First-principles data

wurtzite AlN (P63mc), Os on Al's site, charge -2, spin 3/2, about C3v symmetry, nucleus: N with 3 Al at 1.83 Å and 1 Os at 2.21 Å, 2.21 Å from the atom with the most spin, mean of 3 alike by DD-PBE0 on HSE06 geometries -> isotropic hyperfine parameter A_iso of ¹⁴N 4.61 MHz, ¹⁴N dipolar HFCC A_dip (A∥ = A_iso + 2A_dip) 0.58 MHz, ¹⁴N quadrupole coupling constant e²qQ/h 1.10 MHz, N↑ − N↓ in the atom's Voronoi cell 0.111 electrons
wurtzite GaN (P63mc), magnesium–cadmium defect pair (MgGa–CdGa), charge -1, spin 1/2, about Cs symmetry, nucleus: N with 2 Ga at 1.91 Å, 1 Mg at 2.05 Å and 1 Cd at 2.25 Å, with the most spin by DD-PBE0 on HSE06 geometries -> isotropic hyperfine parameter A_iso of ¹⁴N 17.2 MHz, ¹⁴N dipolar HFCC A_dip (A∥ = A_iso + 2A_dip) 29.0 MHz, ¹⁴N quadrupole coupling constant e²qQ/h 4.61 MHz, N↑ − N↓ in the atom's Voronoi cell 0.609 electrons